HSE06 predicts that the indium-indium pair (In(Hf)–In(Hf)) in monoclinic HfO₂ (P2₁/c, #14) has a pair binding energy (energy cost of separating the pair) for In(Hf)⁰ + In(Hf)⁰ → (In(Hf)–In(Hf))⁰ of 1.28 eV and a pair binding energy (energy cost of separating the pair) for In(Hf)⁻ + In(Hf)⁻ → (In(Hf)–In(Hf))²⁻ of -0.17 eV. r²SCAN predicts that a neutral boron vacancy defect in AlTmB₄ (Pbam, #55) (4h site at (0.11, 0.55, 0.5), B-rich conditions) has a formation energy of 2.66 eV. r²SCAN predicts that Heusler InAu₂Ce (100) (outermost layer a half-occupied layer of Au, subsurface CeIn) has a magnetic moment within the atomic spheres of the uppermost Ce atoms of 0.97 Bohr magnetons. r²SCAN predicts that the (010) surface of CaH4As2O8 (P-1) (ending in half a plane of H over H and O) has an E_surf of 0.34 J/m2. r2SCAN with HSE06 band edges predicts that nitrogen replacing oxygen in SrO₃ (Aea2, #41) (Wyckoff position 4a (0, 0, 0.47)) has an emission linewidth at 300 K for hole capture by the -1 charge state of 0.79 eV. r²SCAN predicts that Co3In2O8 (C2/m) has a magnetization M of 0.08 μB per atom. r2SCAN with HSE06 band edges predicts that a zinc vacancy defect in BeZn₃S₄ (I4̄2m, #121) (2a site (0, 0, 0), most favorable growth conditions for the defect) has a formation energy at the VBM for charge state +4 of 2.11 eV, a formation energy at the VBM for charge state +2 of 1.46 eV, a formation energy at the VBM for charge state +1 of 2.85 eV, a formation energy at the VBM for charge state 0 of 2.94 eV, a formation energy at the VBM for charge state -1 of 3.23 eV and a formation energy at the VBM for charge state -2 of 4.64 eV. r2SCAN+rVV10 predicts that Sc₂Rb₃Cl₉ (011̄2) (R3̄c, #167) (outermost layer a half-occupied layer of Cl, subsurface Rb, from the bulk band edges) has an ionization potential (IP) of 7.63 eV. r²SCAN predicts that the (001) surface of BaCu2S2 (I4/mmm) (ending in half a plane of Ba over S) (remark: The ionisation energy lies outside the usual range, so it may be wrong) has a vertical relaxation of surface barium (negative towards the centre of the slab) of -0.56 Å. r²SCAN predicts that In₃Rh₄Ti (114) (I4/mmm, #139) (outermost layer In3Rh4Ti, subsurface In3Rh4Ti) has a vertical relaxation of surface rhodium (negative towards the centre of the slab) of -0.17 Å and a vertical relaxation of surface titanium (negative towards the centre of the slab) of -0.20 Å. r2SCAN+U gives the (110) surface of CoSO4 (Pnma) (ending in O over O, from the bulk band edges) a conduction band minimum below the vacuum level of 4.43 eV. HSE06 gives TaInF₆ (100) (Fm3̄m, #225) (outermost layer F, subsurface InTaF₄, from the bulk band edges) an ionization potential (IP) of 7.64 eV.